DFT results

ScIn2AlN4 (No. 10) was studied in GW (G0W0 from PBEsol), where its theoretical Eg equals 1.70 eV.
Within r²SCAN+SOC, GeSi5C5Sn (No. 156) (remark: doubtful: it includes the strain energy of another functional's geometry) is found to have a formation energy of 0.17 eV/atom.
Within PBE+D3(BJ), a Pb-for-Mn substitution in MnBi2Te4 (No. 166) (1 in 4) is found to have a ΔE_sub of -0.31 eV.
Within rigid-ion Morse (force field), SnSiO4 (No. 150) is found to have a highest Γ-point phonon frequency of the simulation cell of 1047 cm-1.